{"compound": "SrCaCoMoO6", "space_group": "P42/m", "method": "PBEsol", "DOS within ~0.4 eV of E_F [states/eV per atom]": 0.362, "maximum local spin moment [μ_B]": 2.572, "E − E(I-4 ordering) [meV/atom]": 6.112}
{"compound": "Ru3CuAl2", "space_group": "P3m1", "method": "mBEEF", "computed bandgap energy [eV]": 0.00}
{"compound": "As2Ba2CuLi", "space_group": "No. 187", "method": "r2SCAN", "m_e* [m_0]": 0.61}
{"compound": "Co4FeGa2Mn", "space_group": "No. 160", "system": "ε_biax = +3.6% in the (11-20) plane", "method": "PBEsol", "a-axis lattice constant [angstrom]": 4.067, "unit-cell edge length c [angstrom]": 40.59, "ρ [g/cm³]": 8.594, "⟨d_NN⟩ [angstrom]": 2.419, "smallest first-neighbour distance of gallium [angstrom]": 2.411, "d_max from Ga to its first coordination shell [angstrom]": 2.987}
{"compound": "Nb2Co3Mo", "space_group": "R-3m", "method": "SevenNet-0 (machine-learned potential)", "K_0 [GPa]": 219}
{"compound": "Ag2SbSe4Sn", "space_group": "No. 10", "method": "PET-MAD-S 1.6 (machine-learned potential)", "atomic volume [Å^3/atom]": 23.6}
{"compound": "IAtCl2", "space_group": "P-1", "method": "HSE06+D3(BJ)", "computed E_g (direct) [eV]": 1.251, "directional harmonic mean hole mass ⟨1/m_h*⟩⁻¹ [m_0]": 0.796, "modulus of rigidity (Hill average) [GPa]": 6.67, "VRH-averaged elastic modulus E [GPa]": 16.95, "ν (Hill average)": 0.272}
{"compound": "Nb7Sn", "space_group": "I4/mmm", "method": "r2SCAN", "atomic volume [Å^3/atom]": 18.5}